Computed values

α-cristobalite SiO2(101) with 4.9 single silanols per nm², band of the O-H stretch of OH bonded to Sn (3 modes per cell) at the reacting site before the step Sn-O-H* + HfCl4 → Sn-O-HfCl3* + HCl (earlier: SnCl4 binds at O-H and loses Cl as HCl, then H2O replaces the grafted group's Cl with OH, releasing HCl (three times)), 1.6 nm² cell by r2SCAN+rVV10 -> avg. bond length (stretching bonds) 0.964 angstrom, bond-projected interatomic force constant in Cartesian coordinates 49.3 eV/Å²